{"formula": "the reaction cyclo[C(CH2CH3)CH2CH2CH2CH]* → cyclo[C(CH2CH3)CH2CH2CHCH]* + H* on Ru(0001)", "xc": "rev-vdW-DF2", "breaking C-H bond distance at the TS [Å]": 1.49, "abs(ν_imag) at the TS, rigid slab [cm^-1]": 847, "net Bader charge of the adsorbate at the transition state [e]": -0.33, "change in forward activation energy on including zero-point energy [eV]": -0.15}
{"formula": "H-transfer step from adsorbed CH3C(N)CHO to the Cu(111) surface, CH3C(N)CHO* → CH3C(N)CO* + H*", "xc": "RPBE//rev-vdW-DF2", "transition-state energy relative to the adsorbed reactant [eV]": 1.10}
{"formula": "a-In–Ga–Zn–O with cation ratio In:Ga:Zn = 4:2:3", "case": "O atom (bonded to 2 In, 1 Ga and 1 Zn; 3.90 Å from the defect) at an O vacancy holding two H (charge 0; as two H on metals; the missing O was bonded to 3 In; nearest metals In at 1.9 Å, In at 2.2 Å, In at 2.3 Å, Zn at 2.9 Å and Zn at 3.2 Å)", "xc": "LAK on r2SCAN geometries", "remark": "such values missed their lab check; a learned potential made the glass", "¹⁷O quadrupole coupling constant (C_Q) [MHz]": -2.90}
{"formula": "α-cristobalite SiO2(101) with 4.9 single silanols per nm²", "case": "surface O atom (bonded to Si, and to Mo of the adsorbate; 0.3 Å below the adsorbate-free surface's top heavy atom) beside the adsorbed product of the step O-MoCl4* + MeOH → O-MoCl3(OMe)* + HCl (earlier: MoCl5 binds at O-H and loses Cl as HCl), coverage 0.61 per nm²", "xc": "HSE06 ΔSCF on r2SCAN+rVV10 geometries", "remark": "its lab check passed, but had no case like this; the product may have lower forms", "O 1s binding energy (referenced to the vacuum level of the adsorbate-free surface, calibrated to one measured line) [eV]": 537.38, "O 1s CLS relative to the substrate component [eV]": -0.57}
{"formula": "h-boron nitride", "case": "vacancy-vacancy pair (VN–VB), at the measured lattice, charge -1, spin 1/2, about C2v symmetry, nucleus: B with 3 N at 1.44 to 1.47 Å, 3.81 Å from the atom with the most spin, mean of 2 alike", "xc": "DFT-HSE06", "remark": "in a test radical the isotropic part was over 25% off the all-electron value", "isotropic hyperfine parameter a for ¹¹B [MHz]": 5.81, "dipolar hyperfine coupling T of ¹¹B (A∥ = a_iso + 2T) [MHz]": 0.72}
{"formula": "wurtzite CoO(0001) with 5.7 bridging OH per nm² (a model of cobalt's native oxide)", "case": "full inhibitor layer of (dimethylamino)trimethylsilane (bound by SiMe3(NMe2) + H* → SiC3H9* + C2H7N), 1.40 nm² cell, 2.8 molecules per nm²", "xc": "r2SCAN+rVV10", "remark": "this layer may not form", "mean Si–O bond distance between adsorbate and surface [Å]": 1.64, "mean qB of the largest adsorbed fragment of each molecule [e]": 0.79, "change in the cell's dipole moment from the uninhibited surface (positive if its positive end points outward) [e Å]": 0.59}
{"formula": "gaseous GeH(OH)3⁻", "case": "doublet, anion of: trihydroxygermane", "xc": "ωB97X-D3(BJ)", "remark": "the ion is at best metastable", "lowest net Hirshfeld spin on a coordinated OH group": 0.03, "maximum Hirshfeld spin population (α − β) of one coordinated OH group": 0.19}
{"formula": "gaseous AuMe(PF3)", "case": "name: methyl(trifluorophosphine)gold", "xc": "binary-encounter-Bethe (BEB) theory on Hartree-Fock orbitals with an ωB97M-V threshold", "remark": "not checked against measurements; Hartree-Fock's electronic state may differ from DFT's", "total ionization cross section at an incident electron energy of 10 eV [Å²]": 0.0937, "total ionization cross section at an incident electron energy of 12 eV [Å²]": 0.424, "total ionization cross section at an incident electron energy of 15 eV [Å²]": 1.45, "total ionization cross section at an incident electron energy of 20 eV [Å²]": 3.72, "total ionization cross section at an incident electron energy of 30 eV [Å²]": 7.72, "total ionization cross section at an incident electron energy of 50 eV [Å²]": 11.6}
{"formula": "titanium monosilicide (TiSi)", "sg": "#62", "case": "interstitial H diffusion, along [001], the slowest diffusion direction, tunneling neglected", "xc": "r2SCAN+rVV10 + harmonic transition-state theory on rescaled r2SCAN geometries and vibrations", "remark": "not checked against measurements", "log₁₀ D (D in m²/s) at 100 °C": -18.1, "log₁₀ D (D in m²/s) at 400 °C": -12.7, "log₁₀ D (D in m²/s) at 800 °C": -10.2, "diffusion Ea (local Arrhenius slope, 400 °C) [eV]": 0.89, "common logarithm of the diffusion frequency factor D₀ in m²/s at 400 °C": -6.0}
{"formula": "Cu(C4H5O6)(H2O)5⁺ (aq)", "case": "octahedral, doublet, ligand bound by 1 carboxyl O, protonated at alcohol O ×2 and carboxyl O; ligand, in any protonation state: L-tartrate", "xc": "B3LYP-D4/C-PCM with no outer waters", "highest harmonic frequency [cm^-1]": 3841}
{"formula": "gas-phase reaction MoCl6⁻ → MoCl5⁻ + Cl", "xc": "ωB97M-V//ωB97X-D3(BJ)", "remark": "not checked against measurements; far from the other functionals", "dissociation energy at 0 K [eV]": 1.66}
{"formula": "dissociation of adsorbed CHNH into HCN* and H* on Si-terminated t-MoSi2(112) (tetragonal)", "xc": "harmonic transition-state theory on r2SCAN+rVV10//rev-vdW-DF2", "remark": "the same calculation in rev-vdW-DF2 missed its lab check on barriers", "log₁₀ of the forward rate constant kf (s⁻¹) at 200 °C": 3.2, "log₁₀ of the forward rate constant kf (s⁻¹) at 300 °C": 5.0, "log₁₀ of the forward rate constant kf (s⁻¹) at 400 °C": 6.2}